First-principles data

- clean Mo(110) vs. amorphous SiO₂ with 4.1 OH/nm², initial uptake of Mo(CO)6 after the inhibitor pyridine (100 Pa; a full layer wherever it stays), precursor supplied at 10 Pa: transition-state theory on optB88-vdW//r2SCAN+rVV10 (no better than guessing on published processes) (remark: r2SCAN+rVV10 missed its lab check on sticking probabilities; first steps on ideal surfaces, not a film's selectivity; one patch of a glass that a learned potential made; the slab has a lower form; this approach missed its lab check on selectivity; uptake on Mo(110) is rough) base-10 logarithm of the uptake rate on Mo(110) relative to SiO₂ at 150 °C -37.3, base-10 logarithm of the uptake rate on Mo(110) relative to SiO₂ at 250 °C -30.8, base-10 logarithm of the uptake rate on Mo(110) relative to SiO₂ at 350 °C -26.3